DFT results

[r2SCAN+rVV10] film of Ho(10-11) on RuGe(100) (remark: this method failed a lab check: work of separation): work of separation = 3.72 J/m²
[an estimate of the branch point (r2SCAN)] olivine-type Cd2GeO4 (Pnma, no. 62): height of the branch point above the valence-band top = 2.54 eV
[DFT (r2SCAN)] TiZrSi (Fmmm, no. 69): net magnetic moment = 0.00 μB/atom
[r2SCAN+rVV10] film of CaO2H2(0001) on CuGaS2(101): work of separation = 0.259 J/m², shortest distance across = 1.94 Å, interface dipole = -1.56 eV
[r2SCAN+rVV10 with HSE06 band edges] Pm-3m ZrRu(110) on F-43m ZnS(110) (remark: this method failed a lab check: a barrier's change between two metals on one substrate): electron barrier = 0.545 eV, hole barrier = 2.86 eV
[r2SCAN+rVV10 with HSE06 band edges] Li2Te(110)/cubic GaN(100) heterojunction, fit 2: valence offset (film less substrate) = 0.161 eV, conduction offset (film less substrate) = 0.0765 eV
[DFT (r2SCAN)] PrCdGa (P-62m): bulk modulus = 66 GPa
[DFT (r2SCAN)] Zn2LiNa3Si2S8 (P-4, no. 81): net magnetic moment = 0.00 μB/atom
[r2SCAN+rVV10] film of Li2O(111) on Si2N2O(100): shortest distance across = 1.99 Å
[r2SCAN+rVV10] film of K2SiF6(110) on MoO3(100): work of separation = 0.230 J/m², shortest distance across = 2.74 Å, interface dipole = 0.148 eV
[r2SCAN+rVV10] film of WSe2(0001) on MoSe2(0001), fit 2: work of separation = 0.319 J/m², shortest distance across = 3.51 Å, interface dipole = -0.0289 eV
[r2SCAN+rVV10 with HSE06 band edges] LaYO3(100)/CoCr2O4(110) heterojunction: valence offset (film less substrate) = -1.76 eV, conduction offset (film less substrate) = 0.743 eV
[r2SCAN with HSE06 band edges] Sc/InGaP2(110) (remark: this method failed a lab check: a barrier's change between two contacts on one III–V crystal; this method failed a lab check: a barrier's change between two nitrides or other such compounds on Si or Ge): electron barrier = 0.823 eV, hole barrier = 0.910 eV
[r2SCAN+rVV10 with HSE06 band edges] MgF2(110)/HgCdTe2(100) [zincblende (110)] heterojunction, fit 2: valence offset (film less substrate) = -5.63 eV, conduction offset (film less substrate) = 3.57 eV
[r2SCAN+rVV10 with HSE06 band edges] Cmcm YGe3(010) on Fm-3m BaS(100) (remark: this method failed a lab check: a barrier's change between two metals on one substrate): electron barrier = 1.38 eV, hole barrier = 1.68 eV
[r2SCAN+rVV10 with HSE06 band edges] MgF2(100)/CdTe(100) heterojunction, fit 2: valence offset (film less substrate) = -5.98 eV, conduction offset (film less substrate) = 2.36 eV